Calculated properties

PET-OMAD-S (machine-learned potential) predicts that AuSn2 (I4/mcm) has a lowest zone-center optical phonon frequency (negative if imaginary) of 23.42 cm-1.
PET-OMat-S (machine-learned potential) gives FeMn2Ti3 (P4/mmm) (biaxially strained by -3% in the (001) plane) a lowest zone-center optical phonon frequency (negative if imaginary) of 113.7 cm-1.
r2SCAN meta-GGA gives Y2B (R-3m) a lowest zone-center optical phonon frequency (negative if imaginary) of 117.2 cm-1.
r2SCAN meta-GGA gives BeCaBaSb2 (Cmc21) (+1.6% equibiaxial strain in (100), other strain components zero) a lowest zone-center optical phonon frequency (negative if imaginary) of 53.56 cm-1.
SevenNet-l3i5+D3(BJ) (machine-learned potential) gives Bi2MgTe4 (R-3m) (+2.4% [0001]/[1-100] shear strain) a lowest zone-center optical phonon frequency (negative if imaginary) of 30.30 cm-1.
MACE-MPA-0 (machine-learned potential) gives Nb2Ni (I4/mcm) (+1.6% biaxial strain in the (100) plane) a lowest zone-center optical phonon frequency (negative if imaginary) of 101.6 cm-1.
DFT (PBEsol) gives Sn3GeO8 (P-4m2) a lowest zone-center optical phonon frequency (negative if imaginary) of 52.10 cm-1, an average high-frequency dielectric constant of 4.273, an orientationally averaged refractive index in the long-wavelength limit of 2.067 and a Δn (n_e − n_o) of 0.011.
r2SCAN meta-GGA gives ordered Mg0.25Zn0.75Se0.75Te0.25 (P3m1) (biaxially strained by -0.5% in the (11-20) plane) a lowest zone-center optical phonon frequency (negative if imaginary) of 39.63 cm-1.
HISS predicts that calcium tungsten oxide (CaWO4) (I41/a) has a lowest zone-center optical phonon frequency (negative if imaginary) of 85.91 cm-1.
r2SCAN meta-GGA predicts that AgNi7 (P4/mmm) (on the lattice of AgCu7) has a lowest zone-center optical phonon frequency (negative if imaginary) of 66.78 cm-1.
r2SCAN meta-GGA gives CaZnBi (I4/mmm) a lowest zone-center optical phonon frequency (negative if imaginary) of -60.80 cm-1.
PET-OMat-S (machine-learned potential) gives Hg3SSeTe (Imm2) a lowest zone-center optical phonon frequency (negative if imaginary) of 17.83 cm-1.
r2SCAN meta-GGA predicts that BaY2O4 (Fd-3m) (+0.75% biaxial strain in the (110) plane) has a lowest zone-center optical phonon frequency (negative if imaginary) of 108.8 cm-1, an isotropic average of the lattice thermal conductivity tensor at 300 K of 8.537 W/(m K) and an isotropic average of the lattice thermal conductivity tensor at 300 K in the absence of isotopic disorder of 8.554 W/(m K). As measured, unstrained BaY2O4 (orthorhombic, Pnma) has a thermal conductivity of 3.1 W/(m K) (298 K).
SevenNet-0 (machine-learned potential) predicts that AlB2-type yttrium disilicide (+2.4% [0001]/[1-100] shear strain) has a lowest zone-center optical phonon frequency (negative if imaginary) of -43.29 cm-1.
r2SCAN meta-GGA predicts that TlAgRb2I4 (P2/m) has a lowest zone-center optical phonon frequency (negative if imaginary) of -35.60 cm-1.
PET-MAD-S 1.6+D3(BJ) (machine-learned potential) predicts that HgLiFrS2 (I-4m2) has a lowest zone-center optical phonon frequency (negative if imaginary) of 41.55 cm-1.